At the HISS level, Y on Ti's site in rutile TiO2 (P42/mnm) (net spin 1 μB at charge 0 and 0 μB at charge -1) (remark: depends on the cell's size; such barriers missed their lab check, and real ones can be far lower) shows a ΔEb for electron capture, q = 0 (classical, from potential energy curves along the configuration coordinate) of 0.60 eV.
According to HSE06, C on O's site next to Si on Hf's site in monoclinic HfO2 (P21/c) (on the O site with 4 Hf neighbours at a mean 2.20 Å, net spin 0 μB at charge 0 and 1 μB at charge -1) (remark: it has rearranged away from the named sites; one charge is never the lowest (negative U); a lower electronic state was found; one vibration describes it poorly; from an extrapolated curve; such barriers missed their lab check, and real ones can be far lower) has a ΔEb for electron capture, q = 0 (classical, from potential energy curves along the configuration coordinate) of 0.04 eV and a Marcus electron-capture barrier, q = 0 of 0.00 eV.
According to DD-r2SCAN, Li at the Al position (LiAl) in wurtzite AlN (net magnetization 1 μB (q = -1), 0 μB (q = -2)) (remark: from an extrapolated curve; such barriers missed their lab check, and real ones can be far lower) has a hole capture barrier Eb (classical, CCD, initial charge state q = -2) of 0.88 eV.
According to HISS, Au on Si's site next to Ga on Si's site in diamond cubic Si (Fd-3m) (net spin 1 μB at charge -1 and 0 μB at charge -2) (remark: from an extrapolated curve; such barriers missed their lab check, and real ones can be far lower) has a hole capture barrier Eb (classical, CCD, initial charge state q = -2) of 2.22 eV.
At the r2SCAN level, Zn at the Al position (ZnAl) in α-Al2O3 (net magnetization 1 μB (q = 0), 0 μB (q = -1)) (remark: from an extrapolated curve; such barriers missed their lab check, and real ones can be far lower) shows a hole capture barrier Eb (classical, CCD, initial charge state q = -1) of 0.00 eV and a Marcus barrier for valence-band hole capture by the -1 charge state of 0.00 eV.
According to HISS, H in an interstitial position next to a vacant Ga site (H_i–Va_Ga) in monoclinic Ga2O3 (4-fold O-coordinated Ga site, mean distance 1.84 Å, total magnetic moment 2 μB for q = 0 and 1 μB for q = -1, metastable configuration for q = 0) (remark: one charge is never the lowest (negative U); the spin is unsure; the host also self-traps holes; from an extrapolated curve; such barriers missed their lab check, and real ones can be far lower) has a hole capture barrier Eb (classical, CCD, initial charge state q = -1) of 0.02 eV.
At the HSE06 level, a vacant C site next to S at the C position (VC–SC) in 4H-CSi (C(h)–C(h) pair, M = 1 μB (q = +1), M = 0 μB (q = 0)) (remark: such barriers missed their lab check, and real ones can be far lower) shows a ΔEb for electron capture, q = +1 (classical, from potential energy curves along the configuration coordinate) of 0.58 eV, a Marcus electron-capture barrier, q = +1 of 0.43 eV, a hole capture barrier Eb (classical, CCD, initial charge state q = 0) of 1.44 eV and a Marcus barrier for valence-band hole capture by the 0 charge state of 0.61 eV.
According to HSE06, S on O's site in HfZrO4 (Pc) (on the O site with 2 Hf + 2 Zr neighbours at a mean 2.19 Å, net spin 1 μB at charge +5 and 0 μB at charge +4, in a metastable form at charge +4) (remark: it has rearranged away from the named sites; one charge is never the lowest (negative U); an unsure charge correction; one vibration describes it poorly; a lower structure may be missing; such barriers missed their lab check, and real ones can be far lower) has a ΔEb for electron capture, q = +5 (classical, from potential energy curves along the configuration coordinate) of 2.28 eV and a Marcus electron-capture barrier, q = +5 of 0.92 eV.